Computed values

Within r2SCAN+rVV10, SmYS2Cl2 (Pmm2) is found to have an electron mass parallel to the a-axis of 0.73 m0, an effective electron mass in the c direction of 0.89 m0 and a m_e* along b of 1.6 m0.

stannite Cu2BeSnS4 was studied in r2SCAN, where its effective mass of conduction electrons within the a–b plane equals 0.17 m0 and its effective electron mass in the c direction equals 0.39 m0.